DFT results

calcium palladium silicide CaPd₂Si (No. 62), (211) slab by r2SCAN → surface energy per unit area 1.18 J/m2
Zr-Mo-Mn compound ZrMoMn (No. 74) by r2SCAN → E_f -0.11 eV per atom